First-principles data

compound  symmetry  system  method  remark  result
In$_{2}$GaAl$_{2}$P$_{5}$  I$\bar{4}$m2  -  PET-MAD-S 1.6 (machine-learned potential)  -  atomic volume 22 Å3/atom
LiScBr$_{4}$  P2/m  -  rVV10  without LO-TO splitting  top zone-centre optical mode 310 cm⁻¹
CoNi$_{4}$Al$_{5}$  P4/mmm  -  DFT-LDA  -  density of states N(E) averaged over approximately E$_{F}$ ± 0.2 eV 0.448 states/eV per atom
MgAgSe2O6  C2/m  -1.2% uniaxial strain along [100]  HSE12  -  calculated band-gap energy 0.0 eV